DFT results

hydroxylated anatase TiO2(001), with 4.7 terminal OH per nm², surface Ti atom (bonded to 6 O; 1.5 Å below the adsorbate-free surface's top heavy atom) beside the adsorbed product of the step O-TiCl3* + H2O → O-TiCl2(OH)* + HCl (earlier: TiCl4 binds at O-H and loses Cl as HCl), coverage 0.78 per nm² / r²SCAN+rVV10 (remark: the real surface's full reconstruction is left out; the product may have lower forms) / shortest bond length Ti-O 1.79 Å / longest bond length Ti-O 2.24 Å